DFT results

1. 4H-SiC, Pt incorporated on the Si sublattice (Pt(Si)), 4H polytype, hexagonal (h) Si site, charge -1, 3 unpaired electrons, no free-carrier scattering, 1e20 defects/cm³, averaged over directions: r²SCAN + T-matrix and Boltzmann transport (remark: this method missed its lab check on dopants that give free carriers; leaves out scattering by the defect's spin or reorientation) κ_lat at 300 K with the defects modeled as pure mass disorder 137 W m-1 K-1